Calculated properties

[r²SCAN] glassy InGaZnO4, Zn atom (bonded to 4 O; 3.98 Å from the defect) at interstitial H (charge -1; as H on metal; nearest metals Ga at 1.7 Å, Zn at 1.7 Å, Zn at 2.8 Å, Ga at 3.1 Å and Zn at 3.2 Å) (remark: not checked against measurements; a learned potential made the glass; usually not the lowest form at this charge; without the cell's charged background, about 0.2 eV higher per unit of positive charge; with the core hole its sign may differ): initial-state Zn 1s binding energy relative to the average for zinc in the defect-free film = -0.40 eV, change in the atom's initial-state Zn 1s binding energy on introducing the defect = 0.12 eV
[r²SCAN] amorphous In-Ga-Zn-O (In:Ga:Zn = 5:1:3), O atom (neighbours Zn at 1.98 Å (which has 4 O), Zn at 2.02 Å (5 O), In at 2.14 Å (6 O), In at 2.28 Å (5 O); 2.56 Å from the defect) at interstitial H (charge -1; as H on metal; nearest metals In at 1.8 Å, Zn at 1.9 Å, In at 2.7 Å, Zn at 2.8 Å and Zn at 3.6 Å) (remark: such values missed their lab check; a learned potential made the glass; usually not the lowest form at this charge): nuclear quadrupole coupling constant C_Q of ¹⁷O = 1.70 MHz, asymmetry parameter of the nuclear quadrupole interaction = 0.24
[HSE06-D3(BJ)//r2SCAN+rVV10] Si0.5Ge0.5(100)-2×1 with one Cl saturating the dangling bond of each dimer atom, etch step Cl2(g) → Cl (on the site's neighbour Ge and the site's own Ge) + Cl (on the site's own Ge), with the surface's Ge-Ge parted (the first reaction of Cl2 near the Ge-Si back bond of (*Ge)(*Si)GeCl2; once the site has reacted with 1 Cl2), at a site with one Ge that starts bonded to Cl at 2.18, Cl at 2.27, Si at 2.44 and Ge at 2.52 Å, 1.22 nm² cell (remark: not checked against measurements; includes the strain of a crowded layer; one random arrangement of the alloy): reactant adsorption energy (negative if bound) = -0.20 eV, relative energy of the product (separated reactants = 0) = -1.75 eV
[r²SCAN] Br-doped β-Ga2O3 (C2/m, 5.56% of O sites substituted, 3.2×10²¹ cm⁻³), periodic array of neutral dopants, site beside 3 Ga (1 of them tetrahedral), at the undoped r2SCAN lattice, no spin-orbit coupling (remark: the same calculation in HSE06 missed its lab check; forms that distort the whole host were lower): theoretical ΔE_g on doping (host-like band edges) = -0.286 eV
[RPBE//r2SCAN+rVV10] Pt(111) with 0.9×10¹⁴ cm⁻² F adsorbed on the terrace, etch step *PtF5 + *F → PtF6(g) (the Pt is an adatom, and takes F from the terrace), cell area 1.07 nm² (remark: not checked against measurements; a higher saddle may lie on the way; a lower path may exist; its electronic state is in doubt; other bonds change too; the open-shell product is less sure): highest overall barrier between any state and a later state, with the desorption step counted = 1.78 eV
[r2SCAN-D4//PBE0-D3(BJ)] gas-phase reaction Ir(hfac)(chd) + H2 → IrH(chd) + Hhfac, chd: 1,3-cyclohexadiene, hfac: hexafluoroacetylacetonato (remark: not checked against measurements): reaction enthalpy change, ΔH_rxn (298 K) = 184.5 kJ mol⁻¹
[r2SCAN ΔSCF on r2SCAN+rVV10 geometries] bare monoclinic HfO2(-111), N atom (bonded to 2 C and Hf, and to Hf of the surface; N-C 1.46 to 1.48 Å, N-Hf 2.34 Å, N-surface Hf 2.38 Å) of intact adsorbed HfCp(NMe2)3, coverage 0.76 per nm² (remark: not checked against measurements): N 1s core-level shift relative to N bonded to 2 C and one Hf in gas-phase CpHf(NMe2)3 = 0.56 eV, N 1s core-level shift in the initial-state approximation, referenced to N bonded to 2 C and Hf in gaseous tris(dimethylamido)cyclopentadienylhafnium = 1.64 eV, final-state (relaxation) contribution to the N 1s binding-energy shift vs N bound to 2 C and one Hf in gaseous CpHf(NMe2)3 = -1.08 eV
[ωB97M-V/SMD//B3LYP-D4] HF2⁻-mediated Ge–O bond scission in the GeO2 model cluster GeCl2(OH)-OGeH3 in water, plus 3 explicit H2O, etchant conc. 1 M, proceeding associatively (remark: this method missed its lab check; the change with temperature is unreliable): ΔG‡ at 80 °C (maximum rise in G from the reactants or any prior minimum) = 43.9 kJ mol⁻¹, decadic logarithm of the Eyring–Polanyi rate per bond in s⁻¹ at 80 °C with etchant at 1 mol dm⁻³ = 6.4